Simulation summary

Task: estimate the r2SCAN result for Mg6Cu16Si7 (Fm-3m).
Answer: mean on site force constant (Mg) 68 N/m, mean on site force constant (Cu) 101 N/m and mean on site force constant (Si) 150 N/m

Task: estimate the r2SCAN result for YFe2Ge2 (I4/mmm, no. 139).
Answer: mean on site force constant (Y) 114 N/m, mean on site force constant (Fe) 131 N/m and mean on site force constant (Ge) 169 N/m

Q: What does r2SCAN give for Nb10Ga6C (P-31m, no. 162)?
A: The mean on site force constant (Nb) is 201 N/m, the mean on site force constant (Ga) is 171 N/m and the mean on site force constant (C) is 191 N/m.

Q: What does r2SCAN+rVV10 give for In2GeSe (I-42d, no. 122)?
A: The mean on site force constant (In) is 114 N/m, the mean on site force constant (Ge) is 159 N/m and the mean on site force constant (Se) is 93 N/m.

Task: estimate the r2SCAN result for LuCu2O4 (C2/c, no. 15).
Answer: mean on site force constant (Lu) 199 N/m, mean on site force constant (Cu) 322 N/m and mean on site force constant (O) 209 N/m

Task: estimate the r2SCAN result for hexagonal lanthanum trihydroxide.
Answer: mean on site force constant (La) 211 N/m, mean on site force constant (O) 346 N/m and mean on site force constant (H) 281 N/m

Q: What does r2SCAN+U give for TaMoO4 (I4_1md, no. 109)?
A: The mean on site force constant (Ta) is 385 N/m, the mean on site force constant (Mo) is 377 N/m and the mean on site force constant (O) is 215 N/m.

Task: estimate the r2SCAN result for B6O (hexaboron monoxide) (Cmcm, no. 63).
Answer: mean on site force constant (B) 414 N/m and mean on site force constant (O) 440 N/m

Q: What does r2SCAN+U give for Sr3Fe3NbSi2O14 (P321)?
A: The mean on site force constant (Sr) is 104 N/m, the mean on site force constant (Fe) is 329 N/m, the mean on site force constant (Nb) is 439 N/m, the mean on site force constant (Si) is 715 N/m and the mean on site force constant (O) is 249 N/m.

Task: estimate the r2SCAN result for L12-ordered Cu3Ag.
Answer: mean on site force constant (Cu) 91 N/m and mean on site force constant (Ag) 145 N/m

Task: estimate the r2SCAN result for Li6Pb2O7 (P-1, no. 2).
Answer: mean on site force constant (Li) 68 N/m, mean on site force constant (Pb) 358 N/m and mean on site force constant (O) 151 N/m

Task: estimate the r2SCAN result for Lu2Si2O7 (lutetium disilicate) (P2_1/c, no. 14).
Answer: mean on site force constant (Lu) 258 N/m, mean on site force constant (Si) 731 N/m and mean on site force constant (O) 310 N/m